Rb2MoOCl5 (I4mm) was studied in PBEsol+DMFT, where its largest local d moment surviving at long times in the paramagnet equals 0.934 μ_B and its max. instantaneous d moment equals 1.734 μ_B.

Within PBEsol+DMFT, Lu2NiGa (P4/mmm) is found to have a largest local d moment surviving at long times in the paramagnet of 0.085 μ_B, a max. instantaneous d moment of 1.027 μ_B and a quasiparticle mass renormalization of 1.135.

AgCu2MnSe4 (Ama2) was studied in PBEsol+DMFT, where its largest local d moment surviving at long times in the paramagnet equals 3.697 μ_B and its max. instantaneous d moment equals 3.882 μ_B.

GeMnRhRu (F-43m) ((001) biaxial strain, ε = -1%) was studied in PBEsol+DMFT, where its largest local d moment surviving at long times in the paramagnet equals 3.637 μ_B and its max. instantaneous d moment equals 3.788 μ_B.

YFeB (P4/nmm) (at 4 GPa) was studied in PBEsol+DMFT, where its largest local d moment surviving at long times in the paramagnet equals 0.465 μ_B, its max. instantaneous d moment equals 1.773 μ_B and its quasiparticle mass renormalization equals 1.354.

Within PBEsol+DMFT, RuCu3Al5 (I-4m2) (+1.2% uniaxial strain along [100]) is found to have a largest local d moment surviving at long times in the paramagnet of 0.255 μ_B, a max. instantaneous d moment of 1.527 μ_B and a quasiparticle mass renormalization of 1.149.

Within PBEsol+DMFT, CsMnBr3 (P63/mmc) (+2% biaxial strain in the (0001) plane) (remark: not the ground state) is found to have a largest local d moment surviving at long times in the paramagnet of 4.848 μ_B and a max. instantaneous d moment of 4.863 μ_B.

Within PBEsol+DMFT, HfSSe2TeTi (Pm) ([001], [010] shear strain component = +6.75%) is found to have a largest local d moment surviving at long times in the paramagnet of 0.031 μ_B, a max. instantaneous d moment of 1.488 μ_B and a quasiparticle mass renormalization of 1.081.

NbRu2Mg (Fm-3m) was studied in PBEsol+DMFT, where its largest local d moment surviving at long times in the paramagnet equals 0.068 μ_B, its max. instantaneous d moment equals 1.696 μ_B and its quasiparticle mass renormalization equals 1.128.

Within PBEsol+DMFT, Al5Co6Ga (Cmmm) is found to have a largest local d moment surviving at long times in the paramagnet of 0.155 μ_B, a max. instantaneous d moment of 1.329 μ_B and a quasiparticle mass renormalization of 1.398.

Within PBEsol+DMFT, Co4NNi4 (I4/mmm) is found to have a largest local d moment surviving at long times in the paramagnet of 0.761 μ_B, a max. instantaneous d moment of 1.596 μ_B and a quasiparticle mass renormalization of 2.420.

Within PBEsol+DMFT, Mn4CoAl5 (P4/mmm) is found to have a largest local d moment surviving at long times in the paramagnet of 2.275 μ_B and a max. instantaneous d moment of 2.771 μ_B.

Mn3Si (Pm-3n) (at 4 GPa) was studied in PBEsol+DMFT, where its largest local d moment surviving at long times in the paramagnet equals 0.680 μ_B, its max. instantaneous d moment equals 2.050 μ_B and its quasiparticle mass renormalization equals 1.777.

Within PBEsol+DMFT, Ba2FeO6Ru (Fm-3m) (-1.5% axial strain in the [111] direction) is found to have a largest local d moment surviving at long times in the paramagnet of 4.620 μ_B and a max. instantaneous d moment of 4.658 μ_B.

CoCu4In (Pm) was studied in PBEsol+DMFT, where its largest local d moment surviving at long times in the paramagnet equals 0.853 μ_B, its max. instantaneous d moment equals 1.576 μ_B and its quasiparticle mass renormalization equals 2.157.

CoRuAl6 (R3m) was studied in PBEsol+DMFT, where its largest local d moment surviving at long times in the paramagnet equals 0.515 μ_B, its max. instantaneous d moment equals 1.540 μ_B and its quasiparticle mass renormalization equals 1.475.